Computed values

Compound	Symmetry	Functional	Result
Ca4Pt	Pm-3m	r2SCAN	minimum Ca–Pt interatomic distance 2.83 Å; nearest-neighbour Ca–Ca distance 4.00 Å
Pd7InBi2	I4/mmm	r2SCAN	minimum Pd–Bi interatomic distance 2.77 Å; minimum Pd–In interatomic distance 2.82 Å; nearest-neighbour Pd–Pd distance 2.82 Å